According to vdW-DF-cx, silver gallium oxide (space group R-3m) (in the unit cell of AgInO₂) (remark: doubtful: the gap is so narrow that the bands may be crossed or inverted) has a calculated direct gap E_g,dir of 1.071 eV. When unstrained AgGaO2 (β, cristobalite structure, Pna21) is measured, the band gap is 2.18 eV.